crystal, space group, functional, remark, heat of formation [eV/atom]
NiPdGeSi, Pmn2_1, revPBE, -, -0.35
Au3Cu3Sn2, P-6m2, revTPSS, doubtful: it includes the strain energy of another functional's geometry, -0.04